compound	space group	case	functional	remark	result
diamond cubic Si	Fd-3m	interstitial C, charge +1, 1 unpaired electron, no free-carrier scattering, 1e20 defects/cm³, 300 K, relaxation-time approximation	r²SCAN + T-matrix and Boltzmann transport	this method missed its lab check on dopants that give free carriers; leaves out scattering by the defect's spin or reorientation	phonon frequency at 50% cumulative lattice thermal conductivity 1.5 THz; phonon mean free path ℓ at which the normalised accumulated κ is 50% 1300 nm
Ge(111) with one Cl bonded to every outermost Ge atom	-	etch step H(g) → H (on its neighbour Ge), with none of the surface's bonds parted (the first reaction of H• near the Ge-Ge back bond of (*Ge)3GeCl), surface area of 1.25 nm² per cell	HSE06-D3(BJ)//r²SCAN+rVV10	not checked against measurements	adsorption energy before reaction (negative if bound) -0.02 eV; product energy with respect to the separated reactants -0.23 eV